Computed values

## Ga3InAsSb2P (Pm)
HSE06 results
enthalpy of formation: -0.31 eV/atom

## ordered Ba0.8Ca0.2Te (I4/mmm, no. 139)
PBEsol results
enthalpy of formation: -1.73 eV/atom

## Au2LaGe2 (I4/mmm, no. 139)
MACE-MPA-0 (machine-learned potential) results
enthalpy of formation: -0.60 eV/atom

## IrRbAgKH6 (F-43m, no. 216)
LDA results
enthalpy of formation: -0.17 eV/atom

## ordered Cd0.5Zn0.5S0.75Se0.25 (R3m, no. 160)
SCAN+rVV10 results
enthalpy of formation: -0.80 eV/atom

## PbZn2SiN4 (Pm, no. 6)
PBEsol results
enthalpy of formation: -0.08 eV/atom

## InAlTe2 (C2/m)
PET-OMAD-S (machine-learned potential) results
enthalpy of formation: -0.24 eV/atom

## Nb3S3SeTe2 (Cm, no. 8)
PBEsol results
remark: doubtful: it includes the strain energy of another functional's geometry
enthalpy of formation: -0.88 eV/atom